First-principles data

| Crystal | Space group | Theory | Average net Bader charge per Zn atom [e] | Average net Bader charge per C atom [e] | Average net Bader charge per N atom [e] | Average net Bader charge per H atom [e] | Average net Bader charge per S atom [e] |
|---|---|---|---|---|---|---|---|
| C8H14N6S2Zn | P-1, #2 | r2SCAN+rVV10 | 1.07 | 0.51 | -0.97 | 0.10 | -0.38 |